First-principles data

PBEsol predicts that the (010) Ti2TaMo3 surface in Cmmm (6.9 Å thick) has a surface energy of 2.6 J/m². PBE+D3(BJ) gives a freestanding sheet of BiSbTe3 in P2/m (thickness 1 layer) an ionization potential of 5.1 eV.